DFT results

monoclinic C₈H₄As₂ [#14] / LDA (remark: doubtful) / N(E) within ~0.4 eV of E_F: 0.032 states/eV per atom